DFT (PBEsol) gives TiPd2Zn in I4/mmm a bulk modulus of 179 GPa.

DFT (PBEsol) predicts that CaSr3N4H2 in P1 has a bulk modulus of 44 GPa.

PET-OMat-S (machine-learned potential) predicts that Rh3K3Te5Se in Cm has a bulk modulus of 40 GPa.

DFT (PBEsol) predicts that ScSrBa2 in F-43m has a bulk modulus of 15 GPa.

PET-OMat-S (machine-learned potential) gives Zn2PtY3 in P-3m1 a bulk modulus of 75 GPa.

MACE-MPA-0 (machine-learned potential) predicts that NiPd5 in P4/mmm has a bulk modulus of 153 GPa.

MACE-MPA-0 (machine-learned potential) gives WMo5N3 in P3m1 a bulk modulus of 328 GPa.

DFT (PBEsol) gives Al2In2PSb3 in P3m1 a bulk modulus of 52 GPa.

SevenNet-0 (machine-learned potential) gives W3Ta in P4/nmm a bulk modulus of 259 GPa.

PET-MAD-S 1.6 (machine-learned potential) gives Zn4MgSe3Te2 in Cm a bulk modulus of 51 GPa.

DFT (PBEsol) gives BiZnBaH in P3m1 a bulk modulus of 42 GPa.

DFT (PBEsol) predicts that Zn2Cd3S3Se2 in R3m has a bulk modulus of 63 GPa.

DFT (PBEsol) predicts that TiLi2TeO6 in R3 has a bulk modulus of 84 GPa.

PET-OMat-S (machine-learned potential) predicts that ZnCu2Sc3 in P4/mmm has a bulk modulus of 79 GPa.

DFT (PBEsol) predicts that Ba2N2Te in C2/m has a bulk modulus of 41 GPa.

MACE-MPA-0 (machine-learned potential) gives K2CsNbO4 in I-4 a bulk modulus of 29 GPa.

PET-MAD-S 1.6+D3(BJ) (machine-learned potential) predicts that Ti2Pt2InSb in I-42d has a bulk modulus of 136 GPa.

HISS gives L21 InPd2Hf a bulk modulus of 160 GPa.

DFT (PBEsol) predicts that Pt3Co in I4/mmm has a bulk modulus of 266 GPa.

DFT (PBEsol) predicts that SrSc2O4 in P21/m has a bulk modulus of 125 GPa.

DFT (PBEsol) predicts that AgCu3 in P-6m2 has a bulk modulus of 149 GPa.

DFT (PBEsol) predicts that VTiP in Pmmn has a bulk modulus of 195 GPa.

PET-OMat-S (machine-learned potential) gives Al5P3As2 in I-4m2 a bulk modulus of 76 GPa.

DFT (PBEsol) gives Pb5Se4Te in I4/mmm a bulk modulus of 51 GPa.

DFT (PBEsol) gives ZnCuSnSiAs4 in I-4 a bulk modulus of 71 GPa.

HSE06 hybrid DFT predicts that Al2ZnB6 in P6/mmm has a bulk modulus of 195 GPa.

PET-OMat-S (machine-learned potential) gives Au5Al in P-62m a bulk modulus of 127 GPa.

MACE-MPA-0+D3(BJ) (machine-learned potential) predicts that P2Se3 in P-3m1 has a bulk modulus of 46 GPa.

DFT (PBEsol) gives BaIn4GeSi2 in P4/mmm a bulk modulus of 46 GPa.

PET-OMat-S (machine-learned potential) gives WHfMoO6 in P312 a bulk modulus of 207 GPa.

DFT (PBEsol) predicts that Ga2MgSr in Fm-3m has a bulk modulus of 41 GPa.

HSE06 hybrid DFT gives GaCo4Y in F-43m a bulk modulus of 90 GPa.